Calculated properties

BaCs2F4 [I4/mmm, no. 139] | r²SCAN+rVV10 | energy of formation: -3.38 eV per atom
Al2CoLi2Si [P3m1, no. 156] | DFT (r2SCAN) | net moment: 0.00 μB per atom